Q: What does r2SCAN+rVV10 give for a surface Cu atom (bonded to 9 Cu, and to Cl of the adsorbate; level with the adsorbate-free surface's top heavy atom; one of 3 alike) beside reacted ClF (split into F (on Cu) and Cl (on Cu)) on bare Cu(111) surface (1.14 nm⁻² coverage) (remark: other products may be lower)?
A: The shortest Cu–Cu bond is 2.48 angstrom, the upper end of the Cu–Cu bond-length range is 2.57 angstrom and the distance from surface Cu to the bonded Cl atom of the adsorbate is 2.39 angstrom.